DFT results

- amorphous La₂O₃/Ta₂O₅-doped HfO₂ (18.5 mol% La₂O₃ and 4.9 mol% Ta₂O₅): r2SCAN+rVV10 (remark: a learned potential made the glass) harmonic heat capacity (500 K) 0.331 J/(g K), harmonic heat capacity (600 K) 0.340 J/(g K)
- a-SiO₂-B₂O₃-MgO (19 mol% B₂O₃ and 14.3 mol% MgO, balance SiO₂): r2SCAN+rVV10 (remark: a learned potential made the glass) harmonic heat capacity (100 K) 0.289 J/(g K), harmonic heat capacity (150 K) 0.446 J/(g K), harmonic heat capacity (200 K) 0.580 J/(g K), harmonic heat capacity (250 K) 0.694 J/(g K), harmonic heat capacity (300 K) 0.791 J/(g K), harmonic heat capacity (400 K) 0.942 J/(g K)
- a-Ge₀.₅Te₀.₂₅Se₀.₂₅: r2SCAN+rVV10 (remark: a learned potential made the glass) harmonic heat capacity (100 K) 0.211 J/(g K), harmonic heat capacity (150 K) 0.245 J/(g K), harmonic heat capacity (200 K) 0.260 J/(g K), harmonic heat capacity (250 K) 0.268 J/(g K), harmonic heat capacity (300 K) 0.272 J/(g K), harmonic heat capacity (400 K) 0.277 J/(g K)
- a-S₆₂Si₂₃Te₁₀Sb₅: r2SCAN with HSE06's shift (remark: a learned potential made the glass; this method failed a lab check: Tauc gap, between like materials) theoretical Tauc gap 1.723 eV